DFT results

monoclinic InAgBr₅ [C2/c, No. 15]
functional: r²SCAN+rVV10
mean Bader effective charge Q_B of Ag: 0.67 e
mean Bader effective charge Q_B of In: 1.47 e
mean Bader effective charge Q_B of Br: -0.43 e

half-Heusler IrTaGe
functional: r2SCAN
mean Bader effective charge Q_B of Ta: 1.61 e
mean Bader effective charge Q_B of Ir: -1.65 e
mean Bader effective charge Q_B of Ge: 0.05 e

Sc3RhGa3Ge2 [P-62m]
functional: r2SCAN
mean Bader effective charge Q_B of Sc: 1.52 e
mean Bader effective charge Q_B of Rh: -1.42 e
mean Bader effective charge Q_B of Ga: -0.03 e
mean Bader effective charge Q_B of Ge: -1.53 e

monoclinic MoK₂Cl₆ [C2/m, No. 12]
functional: r²SCAN+U+rVV10
mean Bader effective charge Q_B of K: 0.88 e
mean Bader effective charge Q_B of Mo: 2.00 e
mean Bader effective charge Q_B of Cl: -0.63 e

monoclinic AgIBr₄ [C2/c, No. 15]
functional: r²SCAN+rVV10
mean Bader effective charge Q_B of Ag: 0.51 e
mean Bader effective charge Q_B of I: 0.81 e
mean Bader effective charge Q_B of Br: -0.33 e

monoclinic SnCuSbSe₃ [P2₁/m, No. 11]
functional: r²SCAN+rVV10
mean Bader effective charge Q_B of Cu: 0.33 e
mean Bader effective charge Q_B of Sn: 0.94 e
mean Bader effective charge Q_B of Sb: 1.01 e
mean Bader effective charge Q_B of Se: -0.76 e

Mg3Al2 [P4132]
functional: r2SCAN
mean Bader effective charge Q_B of Mg: 1.33 e
mean Bader effective charge Q_B of Al: -1.99 e

tetragonal InMgSrGe₂ [I4̄m2, No. 119]
functional: r2SCAN
mean Bader effective charge Q_B of Sr: 1.40 e
mean Bader effective charge Q_B of Mg: 1.54 e
mean Bader effective charge Q_B of In: -0.25 e
mean Bader effective charge Q_B of Ge: -1.34 e

tetragonal FeMoV₂ [P4/mmm, No. 123]
functional: r2SCAN
mean Bader effective charge Q_B of V: 0.72 e
mean Bader effective charge Q_B of Mo: -0.68 e
mean Bader effective charge Q_B of Fe: -0.75 e

orthorhombic IrLuSi [Pnma, No. 62]
functional: r2SCAN
mean Bader effective charge Q_B of Lu: 1.67 e
mean Bader effective charge Q_B of Ir: -1.83 e
mean Bader effective charge Q_B of Si: 0.16 e

hexagonal HfB₂
functional: r2SCAN
mean Bader effective charge Q_B of Hf: 1.68 e
mean Bader effective charge Q_B of B: -0.84 e

MgIn5 [P-6m2]
functional: r2SCAN
mean Bader effective charge Q_B of Mg: 1.26 e
mean Bader effective charge Q_B of In: -0.25 e